formula & symmetry & system & functional & remark & result \\
\hline
(010) orthorhombic NbMnB$_{2}$ surface & Amm2 & 6.4 Å slab & GGA-PBE & - & work function Φ 4.4 eV \\
B1 PbTe & - & V$_\text{Pb}^{0}$ defect, tellurium-rich, 32 atoms/cell & GGA-PBE & doubtful: it includes the strain energy of another functional's geometry & ΔE$_{f}$ 1.2 eV \\